First-principles data

* HgW2S4 (P-3m1, No. 164): r2SCAN volume per atom 20.2 Å3/atom
* monoclinic lanthanum orthovanadate, H_i: the study of a defect in HSE06 (with r2SCAN's lattice and size correction) EC − ED (HSE06) 1.79 eV, HSE06 depth of the defect's deepest level from the nearer band edge 1.79 eV, H⁺ interstitial formation energy at the valence band edge with respect to gas-phase H2 (HSE06 hybrid functional) -2.53 eV
* SrTiF6 (strontium fluorotitanate) (Fm-3m, No. 225), (100) slab: r2SCAN surface energy γ 0.29 J/m^2
* Mg17Cd12 (I-43m, No. 217): r2SCAN net magnetization 0.00 μ_B/atom
* Hf3AlC2 (P-3m1, No. 164): r2SCAN B0 172 GPa
* CsTa5W2Si14N28 (Pm): r2SCAN shear modulus 44 GPa, modulus of elasticity 111 GPa
* Ca3Al2Ti3O12 (Ia-3d): PBEsol calculated minimum vertical gap between the valence and conduction bands 3.96 eV
* ZrTi5O12 (Cm, No. 8): r2SCAN volume per atom 11.9 Å3/atom
* VSbO5 (P212121): r2SCAN+U+rVV10 shear modulus 33 GPa, modulus of elasticity 81 GPa
* Na2TiS3 (C2/m, No. 12): DD-RSH-CAM calculated energy gap 2.53 eV
* Cu2NiAl (P4/mmm, No. 123), (111) slab: r2SCAN (remark: on (111), nearest to Ni) r2SCAN activation energy for H2 dissociation from the gas phase 0.15 eV
* SrRhGe3 (I4mm, No. 107), (100) slab: RPBE ΔE_H (RPBE) -0.10 eV